First-principles data

crystal; functional; result
Mo Σ5(210) grain boundary with substitutional O at both the loose and tight sites; PET-MAD (a learned potential); "energy of segregation per defect -2.34 eV; grain boundary formation energy -1.43 J/m²; grain-boundary free volume 1.02 Å"
S-doped Mo Σ17(334) grain boundary (interstitial positions 1 and 3 both occupied); r2SCAN meta-GGA; "energy of segregation per defect -2.45 eV; grain boundary formation energy -0.669 J/m²; grain-boundary free volume 0.981 Å; area-specific resistance (ASR) 1.334 fΩ m²"
Σ5(210) GB in Ir with interstitial P at site 1; PET-MAD (a learned potential); "energy of segregation per defect -1.59 eV; grain boundary formation energy -0.136 J/m²; grain-boundary free volume 0.827 Å"
Σ3(112) molybdenum grain boundary modeled in a 2-fold supercell with an interstitial carbon impurity at site 1; r2SCAN meta-GGA; "energy of segregation per defect -1.56 eV; grain boundary formation energy -0.346 J/m²; grain-boundary free volume 0.327 Å; area-specific resistance (ASR) 0.7852 fΩ m²"